CaAu11Sn (C2/m) / r2SCAN meta-GGA / mean interband ε2 from 800 to 2500 nm: 52
Rb3Hg2F7 (I4/mmm) / r²SCAN shifted to the HSE06 gap / refractive index at long wavelengths: 1.57 / electronic permittivity: 2.45 / refractive index at 589 nm: 1.59 / birefringence at long wavelengths: 0.000 / birefringence at 589 nm: 0.002 / Abbe number: 36
Y6HfS8 (Fm-3m) / r2SCAN meta-GGA / wavelength (dip in reflectance): 420 nm / reflectance (dip in reflectance): 5 %
La6PdTe5 (C2/m) / r²SCAN+rVV10 / bulk modulus: 58 GPa
BaCaBr4 (P2/c) / r²SCAN+rVV10 / energy of formation: -2.40 eV/atom
YAuSe2 (P-42_1m) / r2SCAN meta-GGA / mean electron mass: 0.24 m_e
Rb2Pm2HfSe6 (C2/m) / r²SCAN+rVV10 / nearest neighbours (Hf–Se): 2.70 Å / nearest neighbours (Pm–Se): 2.92 Å / nearest neighbours (Rb–Se): 3.39 Å
Ca2IrPtZn (Imm2) / r2SCAN meta-GGA / permittivity at 633 nm (ε1): -0.11 / permittivity at 633 nm (ε2): 14